[HSE] SrTeO3 [Pbca]: theoretical minimum vertical gap between the valence and conduction bands = 4.53 eV
[r²SCAN] monoclinic Ca2Al2SnSi6O18(OH)2·2H2O [P2_1/c]: formation energy = -2.60 eV/atom